Calculations on tetragonal AlGa4As5 in I-4 with PET-MAD-S 1.6+D3(BJ) (machine-learned potential) yield a θD^el of 334.1 K.
Calculations on monoclinic AlIn2As3 in Cc (under biaxial strain of -2% in the (010) plane) with PBEsol yield a conduction-band effective mass of 0.03 m0.
Experimentally, Pt (Fm-3m) has a bulk modulus of 276 GPa (fcc). With PBE, we obtain for Pt in Fm-3m a bulk modulus of 249 GPa.
With rVV10, we obtain for Mo2SeTe3 in P3m1 a theoretical electronic band gap of 0.3 eV.
Calculations on tetragonal GaBP2 in P-4m2 with HSE06 yield a theoretical electronic band gap of 1.0 eV.
Calculations on tetragonal GaInSc3N5 in I4mm (+1% strain applied along the [001] axis) with PBE yield a strain energy of 0.796 meV/atom and a uniaxial normal stress (compression negative) of 2.165 GPa.
With PBE+D3(BJ)+U, we obtain for orthorhombic ZnSiN2 in Pna21 (+0.5% biaxial strain in the (001) plane) an atomic volume of 10 Å³/atom.
With rev-vdW-DF2, we obtain for trigonal Zr4SSe6Te in P3m1 (under biaxial strain of +1% in the (0001) plane) a density of states N(E) averaged over approximately EF ± 0.4 eV of 0.167 states/eV per atom.